First-principles data

At the ωB97X-D3(BJ) level, the exit-channel complex of the gas-phase RhF6 + Al(CH3)3 → Rh(CH3)F5 + Al(CH3)2F ligand exchange (spin quartet) shows a scissile Rh–F bond distance of 3.99 Å, a Rh-F Mayer bond order (bond broken by the reaction) of 0.00, a scissile Al–C bond distance of 4.67 Å, an Al-C Mayer bond order (bond broken by the reaction) of 0.00, a r_Rh–C (bond formed during the reaction) of 2.03 Å and a Rh-C MBO (bond formed on reaction) of 0.95.

At the ωB97X-D3(BJ) level, gaseous RhF2Cl⁺ (quartet, cation of: chlorodifluororhodium) shows a central atom–ligand distance d(Rh–F) of 1.778 Å, an interatomic distance d(Rh-Cl) of 2.119 Å, a ∠Cl–Rh–F of 99 ° and a θ_F-Rh-F of 162 °.

According to ωB97X-D3(BJ), gaseous RhF2(OH) (name: difluoro(hydroxo)rhodium) has a central atom–ligand distance d(Rh–F) of 1.836 Å, an interatomic distance d(Rh-O) of 1.843 Å, a θ_F-Rh-F of 161 °, a smallest F–Rh–O valence angle of 99 ° and a widest angle at rhodium between Rh–F and Rh–O bonds of 100 °.

According to ωB97X-D3(BJ), gaseous RhF4⁺ (singlet, cation of: rhodium tetrafluoride) (remark: a ground state's spin is unsure) has a central atom–ligand distance d(Rh–F) of 1.762 Å, a smallest angle between two Rh–F bonds at the same Rh atom of 109 ° and a maximum F–Rh–F valence angle of 110 °.